Calculated properties

RuWO5 (Amm2) by GGA-PBEsol (remark: without LO-TO splitting) → highest zone-center phonon frequency 902 cm⁻¹